DFT results

compound  space group  theory  remark  result
CuInSn  F-43m  DFT-LDA  -  single-crystal elastic constant C44 23.88 GPa; Hill-averaged Poisson ratio 0.353; polycrystalline longitudinal elastic wave velocity v_l 3.821 km s⁻¹; isotropic aggregate V_S 1.823 km s⁻¹; Debye temperature from elastic wave velocities 224.2 K
CdLaMgSc  F-43m  DFT (PBEsol)  -  single-crystal elastic constant C44 39.29 GPa; Hill-averaged Poisson ratio 0.315; polycrystalline longitudinal elastic wave velocity v_l 3.924 km s⁻¹; isotropic aggregate V_S 2.039 km s⁻¹; Debye temperature from elastic wave velocities 230.5 K
InO3V  R-3  DFT (PBEsol)  doubtful: the k-mesh, or the interpolation on it, may be too coarse  single-crystal elastic constant C44 68.03 GPa
ordered CdSn2Se2.5Te0.5  P3m1  MACE-MPA-0 (machine-learned potential)  -  single-crystal elastic constant C44 19.21 GPa; Hill-averaged Poisson ratio 0.344; polycrystalline longitudinal elastic wave velocity v_l 3.287 km s⁻¹; isotropic aggregate V_S 1.604 km s⁻¹; Debye temperature from elastic wave velocities 178.3 K
Pd4W  I4/m  MACE-MPA-0 (machine-learned potential)  -  single-crystal elastic constant C44 125.8 GPa; Hill-averaged Poisson ratio 0.324; polycrystalline longitudinal elastic wave velocity v_l 4.957 km s⁻¹; isotropic aggregate V_S 2.530 km s⁻¹; Debye temperature from elastic wave velocities 340.3 K
Pd2Si4TiV  P4/mmm  DFT (r2SCAN)  -  single-crystal elastic constant C44 12.73 GPa; Hill-averaged Poisson ratio 0.461; polycrystalline longitudinal elastic wave velocity v_l 5.340 km s⁻¹; isotropic aggregate V_S 1.442 km s⁻¹; Debye temperature from elastic wave velocities 205.1 K
CrHf5  P4/mmm  PET-OMat-S (machine-learned potential)  -  single-crystal elastic constant C44 38.75 GPa; Hill-averaged Poisson ratio 0.341; polycrystalline longitudinal elastic wave velocity v_l 3.332 km s⁻¹; isotropic aggregate V_S 1.637 km s⁻¹; Debye temperature from elastic wave velocities 199.8 K
Al3LuPt2  P6/mmm  PET-OMAD-S (machine-learned potential)  -  single-crystal elastic constant C44 63.27 GPa; Hill-averaged Poisson ratio 0.296; polycrystalline longitudinal elastic wave velocity v_l 4.467 km s⁻¹; isotropic aggregate V_S 2.405 km s⁻¹; Debye temperature from elastic wave velocities 311.8 K
MoNb4  I4/m  PET-OMAD-S (machine-learned potential)  -  single-crystal elastic constant C44 30.59 GPa; Hill-averaged Poisson ratio 0.386; polycrystalline longitudinal elastic wave velocity v_l 4.934 km s⁻¹; isotropic aggregate V_S 2.124 km s⁻¹; Debye temperature from elastic wave velocities 277.5 K
ordered GaP0.2As0.2Sb0.6  R3m  DFT (PBEsol)  -  single-crystal elastic constant C44 31.15 GPa; Hill-averaged Poisson ratio 0.259; Vickers hardness (empirical model) 5.072 GPa; polycrystalline longitudinal elastic wave velocity v_l 4.408 km s⁻¹; isotropic aggregate V_S 2.514 km s⁻¹; Debye temperature from elastic wave velocities 282.2 K
As3Y2Zr  I4/mmm  MACE-MPA-0 (machine-learned potential)  -  single-crystal elastic constant C44 46.18 GPa; Hill-averaged Poisson ratio 0.226; polycrystalline longitudinal elastic wave velocity v_l 5.311 km s⁻¹; isotropic aggregate V_S 3.162 km s⁻¹; Debye temperature from elastic wave velocities 365.9 K
InZr2  P63/mmc  MACE-MPA-0 (machine-learned potential)  -  single-crystal elastic constant C44 47.47 GPa; Hill-averaged Poisson ratio 0.290; polycrystalline longitudinal elastic wave velocity v_l 4.680 km s⁻¹; isotropic aggregate V_S 2.545 km s⁻¹; Debye temperature from elastic wave velocities 300.0 K
Fe2IKO6  R3  SevenNet-0 (machine-learned potential)  doubtful: the cell is unstable against strain in DFT  single-crystal elastic constant C44 6.54 GPa; Hill-averaged Poisson ratio 0.344
Ag2Ca3Mg  P4/mmm  PET-MAD-S 1.6 (machine-learned potential)  -  single-crystal elastic constant C44 23.53 GPa; Hill-averaged Poisson ratio 0.297; polycrystalline longitudinal elastic wave velocity v_l 3.950 km s⁻¹; isotropic aggregate V_S 2.123 km s⁻¹; Debye temperature from elastic wave velocities 235.1 K
ordered MnCdS0.5Se1.5  R3m  SevenNet-l3i5 (machine-learned potential)  not the ground state  single-crystal elastic constant C44 24.26 GPa; Hill-averaged Poisson ratio 0.315; polycrystalline longitudinal elastic wave velocity v_l 4.065 km s⁻¹; isotropic aggregate V_S 2.112 km s⁻¹; Debye temperature from elastic wave velocities 253.8 K
FePd3  I4/mmm  EAM (force field)  -  single-crystal elastic constant C44 84.12 GPa; Hill-averaged Poisson ratio 0.371; polycrystalline longitudinal elastic wave velocity v_l 4.958 km s⁻¹; isotropic aggregate V_S 2.244 km s⁻¹; Debye temperature from elastic wave velocities 312.6 K